Ba2HfSe4 (I4/mmm, No. 139) was studied in PET-OMAD-S (machine-learned potential), where its cell volume per atom equals 30.2 A^3/atom. Within CAM-B3LYP, an oxygen substitutional on sulfur (4-fold site) in CaBiS2Br (C2/m, No. 12) (1 out of 12) is found to have a computed max. energy gap near E_F of 5.149 eV and a computed energy gap between occupied and unoccupied states of 5.149 eV. Within HSE06 hybrid DFT, Zr3InC (C2/m) (remark: doubtful: it includes the strain energy of another functional's geometry) is found to have an enthalpy of formation of -0.63 eV atom⁻¹. Within DFT (PBEsol), a silicon substitutional on phosphorus in In2Al3PAs4 (P1, No. 1) (1 out of 4) is found to have a computed max. energy gap near E_F of 1.020 eV and a computed energy gap between occupied and unoccupied states of 0.000 eV. Within HSE06 hybrid DFT, Ca2CrTaO6 (C2/m, No. 12) (remark: not the ground state) is found to have a computed max. energy gap near E_F of 3.845 eV, a computed energy gap between occupied and unoccupied states of 3.845 eV and a largest local magnetic moment (spin contribution) of 2.566 μ_B. Pd6Ge2Sb (P-62m, No. 189) was studied in PET-OMat-S (machine-learned potential), where its enthalpy of formation equals -0.48 eV atom⁻¹. Within v2-sregTM, PdNb2Se6 (C2/m, No. 12) is found to have an electronic density of states near the Fermi level (within about 0.4 eV) of 0.213 states/eV per atom. Within DFT (PBEsol), the (100) surface of FeNbGe2 (P4/nmm) (3.6 Å film) is found to have an electronic density of states near the Fermi level (within about 0.2 eV) of 0.816 states/eV per atom, a degree of spin polarisation around E_F of -5.25 % and a largest local magnetic moment (spin contribution) of 1.383 μ_B. NbAl8 (C2/m, No. 12) (near pair) was studied in vdW-DF3-opt1 (remark: doubtful: it includes the strain energy of another functional's geometry), where its E(pair) − E(isolated defects) equals 0.239 eV. The (1 1 0) surface of TaRuCoZn (F-43m, No. 216) (4.2 Å thick film) was studied in DFT (PBEsol), where its specific surface energy equals 2.50 J m-2. Within r2SCAN meta-GGA, the (100) surface of paramontroseite VO2 (Pnma) (4.6 Å film) is found to have a specific surface energy of 0.59 J m-2. Within r2SCAN meta-GGA, La2Ru2Al (Immm, No. 71) is found to have a cell volume per atom of 21.9 A^3/atom. A two-dimensional structure of Zr2Se3Te (Cm, No. 8) (2L) was studied in TASK (remark: doubtful), where its electron affinity equals 4.76 eV. Within HSE06 hybrid DFT, Sr4SiGeF16 (C2/m, No. 12) is found to have a computed bandgap energy of 7.97 eV. Ni7PdCu4Sn4 (Pmmm) was studied in r2SCAN meta-GGA, where its average distance from Ni to its 12 nearest neighbors equals 2.659 Å. The (11-20) surface of Cs2K2HgSb2 (R-3m, No. 166) (15.2 Å thick film) was studied in PET-OMAD-S (machine-learned potential), where its specific surface energy equals 0.19 J m-2. The (11-20) surface of CuSiAsS (R3m, No. 160) (5.6 Å thick film) was studied in DFT (PBEsol), where its computed bandgap energy equals 0.00 eV. The (11-20) surface of RuCo2Ni (P-6m2) (6.4 Å film) was studied in HSE06 hybrid DFT (remark: doubtful: the run may have ended in a false, metastable or unconverged electronic or spin state), where its largest local magnetic moment (spin contribution) equals 2.225 μ_B. IrCo5Al2 (Amm2, No. 38) was studied in DFT (PBEsol), where its electronic density of states near the Fermi level (within about 0.4 eV) equals 1.283 states/eV per atom, its degree of spin polarisation around E_F equals -59.18 % and its largest local magnetic moment (spin contribution) equals 1.420 μ_B. The (11-20) surface of TaCu2 (P6/mmm) (8.4 Å film) was studied in EAM (force field), where its specific surface energy equals 1.73 J m-2. Au9Cu2Ag (Cmmm) was studied in EAM (force field), where its Hill-averaged shear modulus G_H equals 33.64 GPa, its Young's modulus (Voigt–Reuss–Hill average) equals 94.27 GPa, its maximum zone-centre phonon frequency ω_max of the modelled cell equals 163.8 cm⁻¹, its mixing energy relative to Au3Cu and Au3Ag in the P4/mmm structure equals 8.095 meV atom⁻¹, its ν_H equals 0.401 and its longitudinal sound velocity v_l (polycrystalline) equals 3.440 km s⁻¹. A neutral nitrogen vacancy (site 1 of 2) in Sc2Hf3NbN6 (C2/m, No. 12) (36 atoms/cell) was studied in vdW-DF2, where its electronic density of states near the Fermi level (within about 0.4 eV) equals 0.279 states/eV per atom. A neutral arsenic vacancy in GaAlNAs (P2221, No. 17) (32 atoms/cell) was studied in r2SCAN meta-GGA, where its electronic density of states near the Fermi level (within about 0.4 eV) equals 0.134 states/eV per atom. Within DFT (PBEsol), BaRhPt2Ga4 (R-3m) is found to have a cell volume per atom of 18.7 A^3/atom.